Calculated properties

[LDA] Cu2HgGeSeS2Te [Cm]: near-Fermi-level density of states (DOS, window half-width ≈ 0.2 eV) = 0.087 states/eV per atom
[LDA] Li7Al [No. 2]: near-Fermi-level density of states (DOS, window half-width ≈ 0.2 eV) = 0.388 states/eV per atom, Hill-averaged shear modulus GH = 13.47 GPa, polycrystalline Young's modulus (Hill) = 34.08 GPa, Voigt-Reuss-Hill Poisson ratio ν_VRH = 0.265, longitudinal sound speed in the polycrystalline material = 6.763 km s⁻¹, polycrystalline shear wave velocity = 3.822 km s⁻¹
[r²SCAN] PdNb2Se6, sheet: near-Fermi-level density of states (DOS, window half-width ≈ 0.2 eV) = 0.153 states/eV per atom
[HSE] Ba2InP2 [No. 36], +1.5% biaxial strain in the (001) plane (remark: doubtful): near-Fermi-level density of states (DOS, window half-width ≈ 0.2 eV) = 0.243 states/eV per atom
[r²SCAN] Ca2RuCoSn4 [Amm2], +1% biaxial strain in the (001) plane: near-Fermi-level density of states (DOS, window half-width ≈ 0.2 eV) = 0.486 states/eV per atom, strain energy per atom = 2.396 meV atom⁻¹, mean in-plane stress σ∥ (positive = tensile) = 1.729 GPa
[LDA] Te3As4 [No. 166], +1.2% biaxial strain in the (0001) plane (remark: doubtful: the average over energy may be far from the value at the Fermi level itself, and can even change the other way): near-Fermi-level density of states (DOS, window half-width ≈ 0.2 eV) = 0.077 states/eV per atom
[LDA] Cr4Mo [R-3m], on the lattice of V4Mo: near-Fermi-level density of states (DOS, window half-width ≈ 0.2 eV) = 0.869 states/eV per atom
[GGA-PBEsol] Pt5LiAg2 [No. 139], +1.5% biaxial strain in the (001) plane: near-Fermi-level density of states (DOS, window half-width ≈ 0.2 eV) = 0.638 states/eV per atom, strain energy per atom = 4.566 meV atom⁻¹, mean in-plane stress σ∥ (positive = tensile) = 3.377 GPa